Simulation summary

WMo$_{7}$N$_{8}$ (space group Cm), (010) in-plane biaxial strain of -3% by SevenNet-0 (machine-learned potential) -> volume 10.1 Å³ per atom